First-principles data

- reaction Mo((CH3)3CN)2(NH)* → Mo((CH3)3CN)2* + NH* on Mo/N-terminated β-Mo2N(001): rev-vdW-DF2 Mo-N bond length in the transition state (breaking bond) 2.94 Å, magnitude of the TS imaginary frequency with the slab atoms held fixed 278 cm-1, net Bader charge of the adsorbate at the transition state -1.30 e, ΔZPE‡ (forward) -0.04 eV